LaScGa6 (P4/mmm); HSE06 hybrid DFT; density of states N(E) averaged over approximately EF ± 0.4 eV: 0.367 states/eV per atom